Computed values

| Crystal | Space group | System | Method | Distance from the Br atom to its nearest neighbour, Ge (charge +1) [Å] | Displacement of the Br atom from the lattice site (charge +1) [Å] |
|---|---|---|---|---|---|
| Ge4Se3S | P-1 | Br on S's site, an ordered alloy | HSE06 | 2.65 | 0.05 |